With DFT (PBEsol), we obtain for the band of the O-H stretch of weakly hydrogen-bonded OH bonded to Si (the higher in wavenumber of 2 such; one mode per cell) at the reacting site after the step O-H* + RuCpEt(CO)2 → O-Ru(C5H5)(CO)2* + C2H6 on α-cristobalite SiO2(101) with 4.9 single silanols per nm² (1.6 nm² cell) (remark: not checked against measurements; the product may have lower forms) an infrared intensity (per cell, field normal to the surface) of 77 km/mol.
With rev-vdW-DF2, we obtain for the band of the C-C stretch of CH3 bonded to C (mixed with the rock of CH3 bonded to C; skeletal bend at C bonded to three C and N; the highest in wavenumber of 3 such; 4 modes per cell) at the reacting site after the step Si-H* + Mo(NtBu)2(NMe2)2 → Si-Mo(NtBu)2(NMe2)* + HNMe2 on hydrogen-terminated silicon (100)-(2×1) with one hydrogen atom at each end of every dimer (1.2 nm² surface cell) (remark: not checked against measurements; the product may have lower forms) an infrared intensity (per cell, field normal to the surface) of 8.6 km/mol.